When the (100) surface of Sc4RuCo (space group I422) (6.3 Å film) is calculated with DFT-HSE06, the density of states within about 0.2 eV of the Fermi level is 0.670 states/eV per atom.
When CdI2 (space group C2/m) is calculated with HSEsol, the calculated band gap is 3.2 eV. In experiments on CdI2 (phase not stated), the band gap is 3.5 eV.
We ran PET-OMat-S+D3(BJ) (machine-learned potential) on a neutral Cd vacancy in CdHgZn2S4 (space group I-4) (32-atom cell, from the pure elements) and found that its formation energy is 3.7 eV.
When the (010) surface of Rb2AgCl7 (space group C2/m) (10.3 Å film) is calculated with DFT-PBEsol, the surface energy is 0.1 J/m².
We ran r2SCAN+SOC on a Hf-for-Ta substitution (next to 8 Ta) in Ta7Mo (space group Cmmm, no. 65) (doped with 14.3% hafnium) and found that its density of states within about 0.4 eV of the Fermi level is 1.163 states/eV per atom.
We ran DFT-r2SCAN on a neutral Ca-on-Al antisite (site 3 of 3) in Ca2Pt3PdAl4 (space group P-4m2, no. 115) (cell size N_atoms = 30) and found that its mean outward shift of the defect site's first shell of neighbours is 0.189 Å and its largest shift of a host atom is 0.479 Å.
When the (1 1 0) Sr2CaBN3 surface (space group P4/mmm, no. 123) (13.0 Å slab) is calculated with DFT-PBEsol, the calculated band gap is 0.9 eV.
When the (1 0 0) Zn2Ga2Al3 surface (space group C2/m, no. 12) (5.7 Å slab) is calculated with DFT-r2SCAN (remark: doubtful), the density of states within about 0.2 eV of the Fermi level is 0.303 states/eV per atom.
When NbW4S10 (space group Cm, no. 8) is calculated with r2SCAN+D3(BJ), the volume is 18 Å³ per atom.
When the (10-11) Ti3In2 surface (space group R-3m, no. 166) (7.8 Å slab) is calculated with DFT-PBEsol, the density of states within about 0.2 eV of the Fermi level is 1.290 states/eV per atom, the spin polarisation near the Fermi level is -14.23 % and the largest spin moment on one atom is 0.794 μB.
We ran DFT-PBEsol on Y4Sb3Bi (space group I4/mmm, no. 139) and found that its volume is 29 Å³ per atom.
We ran DFT-HSE06 on a N-for-O substitution (site 2 of 4) in MgZrTa2O8 (space group P2, no. 3) (1-in-16 replacement) and found that its calculated widest gap near the Fermi level is 2.397 eV, its calculated gap between filled and empty levels is 2.397 eV and its net spin moment of the cell is 1 μB.
When a (111) slab of MoO2 (≈8 Å thick, O → S substitution at the outermost O sites) is calculated with DFT-r2SCAN (remark: doubtful: the cell isn't fully relaxed), the electron affinity is 5.1 eV.
We ran DFT-HSE06 on KNa2Au3As2 (space group R-3m, no. 166) and found that its hole mass (harmonic mean over directions) is 0.232 m_e.
We ran DFT-r2SCAN on SnSi3C2Ge2 (space group Fmm2, no. 42) and found that its volume is 16 Å³ per atom.
We ran PBEsol+DMFT on the (10-10) Fe3Al2Si surface (space group P6_3/mmc, no. 194) (4.1 Å slab) and found that its largest lasting moment of a d shell in the paramagnet is 1.806 μB, its largest instantaneous moment of a d shell is 2.285 μB and its mass enhancement of the quasiparticles is 4.077.
When an Ir-for-Pt substitution in L12 PtNi3 (1-in-8 replacement) is calculated with BEEF-vdW (remark: doubtful: it includes the strain energy of another functional's geometry), the substitution energy is 0.4 eV.
We ran PBEsol+DMFT on a Cr-for-Al substitution in NiAs-type AlP (1-in-18 replacement) and found that its largest lasting moment of a d shell in the paramagnet is 3.056 μB and its largest instantaneous moment of a d shell is 3.319 μB.
We ran AM05 on a neutral missing Ge atom in Lu5Ge3O (space group P6_3/mcm, no. 193) (cell size N_atoms = 36) and found that its density of states within about 0.4 eV of the Fermi level is 0.451 states/eV per atom.
When a neutral O vacancy (1-fold site) in RuCu2O5 (space group C2/m) (32-atom cell, from the pure elements) is calculated with DFT-PBEsol, the formation energy is 2.2 eV.
We ran r2SCAN+D3(BJ)-ATM on the (11-20) Ti4SiC2S surface (space group P-6m2, no. 187) (4.6 Å slab) and found that its work function is 3.7 eV.
We ran DFT-HSE06 on the (0 1 0) Pb4SnS5 surface (space group C2/m, no. 12) (4.1 Å slab) and found that its calculated smallest direct gap is 2.378 eV.
When the (0 1 0) Au3Cu2In surface (space group Cmmm, no. 65) (12.9 Å slab) is calculated with r2SCAN+SOC (remark: doubtful: it includes the strain energy of another functional's geometry), the surface energy is 0.8 J/m².
When Mg3La4Sc (space group P4/mmm, no. 123) is calculated with r2SCAN+D3(BJ)-ATM, the formation energy is -0.1 eV per atom.